DFT results

At the r2SCAN+rVV10 level, a C atom (in C2H6N; bonded to 3 H and N; one of 2 alike) of the adsorbed product of the step SiMe3* → SiMe2* + Me* (earlier: SiMe3(NMe2) dissociates at its bond to NMe2) on adsorbate-free Al (111) facet (coverage 0.91 per nm²) (remark: the product may have lower forms) shows a shortest bond length C-H of 1.09 Å, a longest bond length C-H of 1.10 Å, a bond length C-N of 1.48 Å and a height above the adsorbate-free surface's top heavy atom of 3.0 Å.